| Formula | Symmetry | Functional | Largest atom-resolved magnetic moment [μB] | μ$_{0M}$ [T] | Absolute spin polarisation at the Fermi level [%] | Energetic preference for ferromagnetism over the lowest-lying alternative ordering [meV per magnetic atom] |
|---|---|---|---|---|---|---|
| Mn$_{5}$N$_{3}$ | I4/mmm | r2SCAN | 3.39 | 0.00 | 0.00 | -207 |